Crystal & Space group & System & observed & Functional & Remark & Result \\
\hline
polar Pca2₁ phase of Hf$_{0.5}$Zr$_{0.5}$O$_2$ with 3.12 cat.% Ga and F on 1.56% of anion sites & - & zero external stress, random alloy modelled by one Zr$_{16}$Hf$_{15}$GaO$_{63}$F SQS & - & GGA-PBEsol & not checked against measurements & a lattice parameter 5.246 Å; b-axis lattice parameter 5.030 Å; lattice parameter c 5.054 Å \\
wurtzite Zn0.67Mg0.33O with Y on 12.5% of the cation sites and compensating vacancies on 6.25% of the cation sites & - & stress-free, one quasi-random Zn23Mg16Y6O48 cell & - & HSE & not checked against measurements & a lattice parameter 3.356 Å; lattice parameter c 5.023 Å \\
superlattice of alternating rutile TiO$_2$ and SnO$_2$ layers in the (001) orientation & - & 1 and 3 cation planes in turn, stress-free, space group Cmmm, the ideal rutile cell's axes a ≤ b & - & r²SCAN+rVV10 & not checked against measurements & unit cell parameter a 4.705 Å; unit cell parameter b 4.705 Å; c 3.147 Å; volume per formula unit 34.83 Å³; largest departure of a unit-cell angle from 90° 0.1 degrees \\
Ga and Y co-doped wurtzite AlN (8.33% and 8.33% of cation sites, respectively) & - & zero external stress, random alloy modelled by one Al$_{40}$Ga$_4$Y$_4$N$_{48}$ SQS & - & r²SCAN & not checked against measurements & a lattice parameter 3.172 Å; lattice parameter c 5.060 Å \\
wurtzite AlN with Zr on 12.5% of the cation sites and compensating vacancies on 4.17% of the cation sites & - & stress-free, one quasi-random Al40Zr6N48 cell & - & r²SCAN+rVV10 & not checked against measurements & a lattice parameter 3.183 Å; lattice parameter c 4.966 Å \\
Ta$_2$AlC MAX phase & - & - & a = 3.07, c = 13.8 Å (MAX phase) & r²SCAN & - & unit-cell parameter a 3.076 Å; c 13.930 Å \\
h-BN-like Al$_{0.67}$Sc$_{0.33}$N with 8.33% Lu substitution on the cation sublattice, layers constrained to be planar & - & zero external stress, random alloy modelled by one Al$_{28}$Sc$_{16}$Lu$_4$N$_{48}$ SQS & - & r²SCAN & not checked against measurements & a lattice parameter 3.483 Å; lattice parameter c 4.360 Å \\
RbIn$_4$ & I4/mmm, No. 139 & - & - & r²SCAN & - & unit-cell parameter a 4.946 Å; c 12.703 Å \\